DD-PBE0 predicts that H_O in low-density a-InGaZnO4 (4.75 g/cm³) (site-averaged) (remark: a learned potential made the glass; not checked against measurements; leaves out levels buried in the valence band, so may be too shallow; some of its traps are shallow in r2SCAN, and may ionise in a larger cell) has an occupied defect-state KS energy minus CBM energy, charge -1 of -1.97 eV.